Co7Ir3 (Amm2)
functional: r2SCAN
average QTAIM atomic volume of Co: 10.3 Å^3
average QTAIM atomic volume of Ir: 16.2 Å^3